DFT results

Compound  Symmetry  System  Theory  Result
LaAg3Zn2  P6/mmm  -  PBEsol  DOS within ~0.2 eV of EF 0.563 states/eV per atom; G_Hill 37.79 GPa; E_VRH 99.49 GPa; second-order elastic constant C11 136.1 GPa; second-order elastic constant C12 59.91 GPa; second-order elastic constant C13 69.65 GPa
Zr4CN  Cmmm  +2% biaxial strain in the (010) plane, other dimensions held  TPSS  DOS within ~0.2 eV of EF 0.616 states/eV per atom; E(ε) − E(0) 16.05 meV per atom; ⟨σ∥⟩ (tension positive) 7.606 GPa
Nb2W5  R-3m  +1% biaxial strain in the (0001) plane  vdW-DF3-opt2  DOS within ~0.2 eV of EF 0.398 states/eV per atom; E(ε) − E(0) 3.612 meV per atom; ⟨σ∥⟩ (tension positive) 4.186 GPa
Nb2Si3C5  R3m  -  r2SCAN  DOS within ~0.2 eV of EF 0.380 states/eV per atom
NiCuZnAl  P4mm  with the lattice vectors of PdCuZnAl  PBEsol  DOS within ~0.2 eV of EF 0.361 states/eV per atom; mean Fermi velocity ⟨vF⟩ 7.912 10⁵ m/s; Drude plasma energy ħω_p averaged over directions 7.244 eV; basal-plane Drude plasma energy ħω_p 7.274 eV; ħω_p,c 7.184 eV; ρ0λ averaged over transport directions 8.222 10⁻¹⁶ Ω m²
NbSi  P213  -  HSE06  DOS within ~0.2 eV of EF 0.278 states/eV per atom
TiTe3 (titanium tritelluride)  P21/m  at 2 gigapascals  rVV10  DOS within ~0.2 eV of EF 0.398 states/eV per atom
Ti6Ga2As  P-62m  -  rSCAN  DOS within ~0.2 eV of EF 0.741 states/eV per atom